Calculated properties

We ran DFT (r2SCAN) on the 19 O atoms (those within 4 Å of the defect) at an O vacancy with one H 3.1 Å away (charge -1; as H on metal; the missing O was bonded to 4 In; the metals nearest to the vacant site are In at 1.7 Å, In at 1.9 Å, In at 2.2 Å, In at 3.1 Å and In at 3.7 Å) in amorphous indium gallium zinc oxide with an atomic ratio of In:Ga:Zn = 10:1:1 (remark: not checked against measurements; a learned potential made the glass; it may ionize in a larger cell; metals trap two of the electrons, and in HSE06 such forms are almost never as stable as charge +1; without the cell's charged background, about 0.2 eV higher per unit of positive charge) and found that its mean O 1s ΔBE (initial state, same atoms, defective minus defect-free) is -0.05 eV. We ran r²SCAN ΔSCF on r²SCAN+rVV10 geometries on a surface Al atom (bonded to 3 N; 2.0 Å below the adsorbate-free surface's top heavy atom) beside intact adsorbed acetylacetone (enol) on AlN(0001), with three F for every four top Al atoms (coverage 1.00 per nm²) (remark: its lab check passed, but had no case like this; the slab has an unscreened polarization field; a bond of the surface opens) and found that its Al 2p3/2 final-state shift vs. the substrate line is 0.20 eV. When outward diffusion of O at the Cu(111) surface (the most weakly bound atom of an adsorbed layer of 5.9 O atoms/nm² (3 per cell), with the others left on the surface, from its most stable site up to 2.15 Å deep to that on the surface) is calculated with rev-vdW-DF2 (remark: not checked against measurements; a host atom moved far off its site; the saddle leads to a state with another adatom moved), the overall activation barrier Ea (not ZPE-corrected) is 0.30 eV. We ran rev-vdW-DF2 on an ordered monolayer of the thiol C6H6S (R-SH → RS* + ½ H2, R = phenyl) on bare θ-TaN(0001), ending in Ta (3.84 molecules per nm², 2 per cell) (remark: this kind of calculation missed its lab check; such changes were mostly too negative; a ring has leant over, and binds through its carbons) and found that its work function shift ΔΦ on coating is -2.19 eV. When the reaction Si2H6* → 2 SiH3* on Si-terminated PtSi(011) (axes b < a < c) precovered with 17.7 Pt per nm² (slab cell with a surface area of 1.58 nm²) is calculated with rev-vdW-DF2 (remark: this method missed its lab check on clean surfaces' barriers; only an estimate, as no saddle converged; a reactant or product has no intact minimum), the ETS − E(gas-phase reactant) is -0.26 eV. We ran DFT (r2SCAN) on an O vacancy with added F near the Al2O3/4H-SiC(0001) interface (0.8 Å into the amorphous Al2O3 from interface 1, the Si face (0001) of 4H-SiC against Al2O3) (remark: one site in one model; one charge is only metastable; the glass itself may hold the carrier; includes a wider rearrangement of the stack; the same calculation in HSE06 missed its lab check) and found that its ε(+1/0) − E_VBM, 4H-SiC is 3.17 eV. When vacancy-compensated Sc-doped Pca2₁ HfO2, Sc on 6.25% of cation sites and vacancies on 1.56% of O sites ((111) thin film, in-plane biaxial strain -1%, one Hf30Sc2O63 quasirandom supercell, homogeneous ferroelectric switching along the polar/spacer layer-exchange path) is calculated with HSE06 on r²SCAN+rVV10 geometries (remark: not checked against measurements), the activation barrier for ferroelectric switching is 65.1 meV per formula unit. We ran RPBE on one Au adatom on strained Pt(111) (εxx = εyy = +3%) (remark: the same calculation in r2SCAN+rVV10 missed its lab check on metal adatoms; the program warned about an electronic state) and found that its adsorption energy referenced to the isolated gas-phase atom (negative if bound) is -2.538 eV. We ran RPBE on r²SCAN geometries on the Ag_Ir defect in iridium(IV) oxide (P4_2/mnm, #136) (element-rich limits at μi = μi(pure element) or where a vacancy formation energy reaches zero, other compounds neglected) (remark: not checked against measurements) and found that its heat of solution of bulk silver at the Ir-rich limit is 2.49 eV and its heat of solution of bulk silver at the O-rich limit is 0.66 eV. When B on C's site next to O on C's site in C (Fd-3m) (charge -2, spin 1/2, about C1 symmetry) is calculated with r²SCAN on HSE06 geometries, the combined contribution of all boron atoms to the net spin magnetisation is 0.00 electrons, the combined contribution of all carbon atoms to the net spin magnetisation is 0.89 electrons and the combined contribution of all oxygen atoms to the net spin magnetisation is 0.12 electrons. We ran ωB97M-V//r²SCAN+rVV10 on CH3F/m-HfO2(-111) (clean surface) (adsorbed without dissociation, 0.76/nm²) (remark: not checked against measurements) and found that its ΔE_ads (negative means binding) is -0.81 eV. We ran DFT (r2SCAN) on Ca dissolved in RuTi (Pm-3m, #221) (element-rich limits at μi = μi(pure element) or where a vacancy formation energy reaches zero, other compounds neglected) (remark: this method missed its lab check; may not be converged with the cell's size; this route is in doubt) and found that its equilibrium activation energy for diffusion by the Ru vacancy mechanism, relative to its most stable site (Ru-rich limit) is 10.49 eV, its equilibrium activation energy for diffusion by the Ti vacancy mechanism, relative to its most stable site (Ru-rich limit) is 4.74 eV, its equilibrium activation energy for diffusion by the Ru vacancy mechanism, relative to its most stable site (Ti-rich limit) is 5.40 eV and its equilibrium activation energy for diffusion by the Ti vacancy mechanism, relative to its most stable site (Ti-rich limit) is 6.43 eV. When the band of the antisymmetric Si-H stretch of SiH2 bonded to Cl and Si (one mode per cell) at the reacting site after the step SiH2Cl2(g) → SiH2Cl* + Cl* (at two bonded surface atoms (bare Si and bare Si)) on Si(110) covered with hydrogen except at the reacting site (1.3 nm² per periodic cell) is calculated with DFT-PBEsol (remark: not checked against measurements; the product may have lower forms), the IR intensity per cell with the field normal to the surface is 0.8 km/mol. We ran DD-r²SCAN on the F_i–Si_C complex in 4H-carborundum (C(h) site, total magnetization 0 μ_B (q = +1) and 1 μ_B (q = 0), metastable structure at q = +1) (remark: one charge is never the lowest (negative U); such values missed their lab check) and found that its vertical photoionisation energy for electron release from charge state 0 is 3.06 eV and its Eem for hole capture at q = 0 (vertical, if radiative) is 0.44 eV. When a Ga atom (bonded to 4 O; 3.79 Å from the defect) at an O vacancy (charge +2; the missing O was bonded to 3 Ga; nearest metals Ga at 2.4 Å, Ga at 2.8 Å, Ga at 2.9 Å, Ga at 3.2 Å and Ga at 3.3 Å) in amorphous indium gallium zinc oxide with an atomic ratio of In:Ga:Zn = 1:4:1 is calculated with LAK on r²SCAN geometries (remark: such values missed their lab check; a learned potential made the glass; includes a lasting rearrangement of the glass), the ⁷¹Ga C_Q is 14.6 MHz. We ran rev-vdW-DF2 on an ordered monolayer of the carboxylic acid C12H22O2 (R-COOH → RCOO* + ½ H2, R = undec-10-enyl) on bare TiN(100) (3.2 molecules per nm², 2 per cell) (remark: this kind of calculation missed its lab check; such tilts were far too large) and found that its average angle between the molecular tails and the surface normal is 55 °. We ran HISS on Hf_Si near the o-phase Hf0.5Zr0.5O2(100)/amorphous SiO2 heterointerface (distance to interface 2 = 2.1 Å, in a-SiO2, O coordination number 4) (remark: one site in one model; includes a wider rearrangement of the stack; involves a charge at which the stack's own anions bond to each other; not converged with the cell's size; its depth differs with its charge; the same calculation in HSE06 missed its lab check) and found that its Et − EV (+4/+2, o-Hf0.5Zr0.5O2) is 1.98 eV and its Et − EV (+2/0, o-Hf0.5Zr0.5O2) is 2.28 eV. We ran HSE06-D3(BJ)//r²SCAN+rVV10 on the reaction GeH3* → GeH2* + H* (decomposition of an adsorbed fragment; the group's H moves to a surface Ge atom that is three or more bonds from its site) at the two atoms of one dimer (Ge-GeH3 and Sn-H) on otherwise clean germanium (001)-(2×1) surface (in-plane supercell area 2.56 nm²) (remark: not checked against measurements) and found that its energy of reaction is 0.61 eV and its reaction energy to the product, at the best site found is -0.31 eV. We ran TASK on S_O near the a-HfO2/monolayer MoS2 interface (distance to interface 2 = 0.9 Å, in a-HfO2, Hf coordination number 3) (remark: one site in one model; a nearby site is lower; a lower state of another sort isn't counted; includes a wider rearrangement of the stack; not converged with the cell's size; an unsure charge correction; the same calculation in HSE06 missed its lab check) and found that its (+6/+2) charge transition level above the VBM of monolayer MoS2 is 1.20 eV. When the loss of one H atom from adsorbed Si2H6 to the Mo(321) surface, leaving SiH3SiH2* and H*, at a silicon precoverage of 5.4 atoms per nm² (slab cell with a surface area of 1.11 nm²) is calculated with RPBE//rev-vdW-DF2 (remark: an adsorbate has partly split; it may split as it lands), the energy barrier for the surface reaction from the adsorbed initial state is 0.18 eV. We ran DFT (r2SCAN) on an In atom (with a share of the trapped electrons; neighbours O at 2.13 and 2.21 Å; nearest metal Ga at 3.15 Å; 2.82 Å from the defect) at interstitial H (charge -1; as a hydroxyl; nearest metals Ga at 2.4 Å, In at 2.7 Å, In at 2.8 Å, Ga at 3.0 Å and Ga at 3.1 Å) in amorphous ternary oxide containing indium and gallium in a mole ratio of 1 to 1 (remark: a learned potential made the glass; it may ionize in a larger cell; metals trap two of the electrons, and in HSE06 such forms are almost never as stable as charge +1) and found that its sphere-projected s population difference for the same atom (defective minus defect-free) is 0.35. When Ge–Ge bond scission by HF2⁻ in water for the germanium model cluster Ge(GeH3)(OH)2–GeH3 (cluster-continuum, 1 added explicit waters, etchant at 1 M, addition–elimination via an adduct) is calculated with r²SCAN-D4/SMD//B3LYP-D4 (remark: this method missed its lab check; with so few waters the separated reactants lie too high, so the etchant seems too reactive), the Gibbs free energy of the reactant complex relative to the separated reactants at 25 °C is 10.4 kJ/mol, the free energy of the Ge–F bond-forming transition state TS1 relative to the isolated reactants at 25 °C is 54.3 kJ/mol, the ΔG for forming the first intermediate, an adduct, from the separate reactants at 25 °C is 31.3 kJ/mol, the G(TS2) − G(separated reactants) for the Ge–Ge bond-breaking step at 25 °C is 105.7 kJ/mol, the G_rel of intermediate 2 after bond scission and attachment of a new group to the center (25 °C, reference: separated reactants) is 103.3 kJ/mol and the free energy at 25 °C of the third activated complex (2 hydrogen transfers) with the separated reactants taken as zero is 95.2 kJ/mol. We ran r²SCAN+rVV10 on the band of the Si-H stretch of SiH2 bonded to N and O (the higher in wavenumber of 2 such; one mode per cell) at the reacting site before the step O-SiH2(NEt2)* + H2O → O-SiH2(OH)* + HNEt2 (earlier: SiH2(NEt2)2 binds at O-H and loses NEt2 as HNEt2) on amorphous InGaZnO4 slab bearing 6.9 OH per square nanometer of surface (1.2 nm² per periodic cell) (remark: one small patch, and a learned potential made the glass) and found that its bond length averaged over the stretching bonds is 1.485 angstrom and its bond-parallel Cartesian force constant k∥ between the two bonded atoms is 15.9 eV/Å². When a Si atom (bonded to 3 O at 1.63 to 1.65 Å and 1 Si at 2.36 Å; 1.5 Å from the defect's centre; 4.3 Å into the amorphous SiO2 from the interface at the N face (000-1) of GaN) at an O vacancy (charge 0; 4.1 Å into the amorphous SiO2 from the interface at the N face (000-1) of GaN) in a stack of SiO2/GaN structure with polar interfaces is calculated with hybrid DFT (HSE06) (remark: one small model of the interface), the q_IAO(Si) in the ground state is 1.39 e.